formula; symmetry; case; method; remark; result
Li2TeCl6; #162; -; r²SCAN+rVV10; -; "density 2.97 g/cm³; energy above competing phases 49 meV/atom; cohesive energy 2.86 eV/atom"
Mg5Zn6; #156; -; r²SCAN; -; "density 4.52 g/cm³; energy above competing phases 31 meV/atom; cohesive energy 1.68 eV/atom; states at Fermi level 0.30 per eV per atom"
magnesite (MgCO3); -; -; a fit to the RPA's screening (on r²SCAN's bands); -; inverse range of the screening 1.51 Å⁻¹
GeSe2; Fdd2; As on Se's site; the study of a defect (r²SCAN+rVV10, against HSE06's band edges); -; defect's formation energy in mid-gap, under the growth that favours it 0.96 eV
Ni3Cu4Zn; C2/m; (31-1) surface; r²SCAN; -; adsorption energy of whole NH3 in r2SCAN -0.92 eV
La2Ni2In; #55; -; r²SCAN; -; bulk modulus 66 GPa
Lu2Te4O11; #15; -; HSE06; without LO-TO splitting; highest zone-center phonon frequency 810 cm⁻¹
Sc2TiPt3; #123; -; r²SCAN+rVV10; -; formation energy -1.1 eV per atom
ZrTa5C5; #8; -; r²SCAN; -; formation energy -0.8 eV per atom
Pd2PtBi; #51; -; r²SCAN+rVV10; -; formation energy -0.2 eV per atom
VSbO5; #19; -; r²SCAN+U; -; formation energy -1.9 eV per atom
BaSn2Br6; #14; -; HSE06+D3; -; "calculated least direct gap 3.86 eV; calculated band gap with spin-orbit coupling 3.70 eV; density 5.07 g/cm³; energy above competing phases 3 meV/atom"
ordered AgGa0.5Al0.5O2; #7; -; HSE06; -; mass that the first step gives off as O2 2.1 %
BaNiO2; #63; lithium interstitial (Li_i); r²SCAN+U; -; "binding energy of one added Li atom -0.02 eV; voltage for one added Li atom -0.02 V; volume that one added Li atom takes up 6.8 Å³; change of the cell's net moment with one Li atom added 1 μB"
NiRuGa2; #123; -; r²SCAN; -; formation energy -0.4 eV per atom
AgHg2GaS4; #121; bands: hse06, direction: fastest, kelvin: 300, field: 100, length: 50; ensemble Monte Carlo (on r²SCAN's valleys corrected by HSE06); -; "maximum drift velocity of electrons 1.92 10⁷ cm/s; field at which electrons reach 90% of their maximum velocity 28 kV/cm; field at the electrons' peak velocity 37 kV/cm; fall of the electrons' velocity between the field of its maximum and twice that field 29 %; drift velocity of electrons at 100 kV/cm 1.14 10⁷ cm/s; mean energy of electrons at 100 kV/cm 1.142 eV"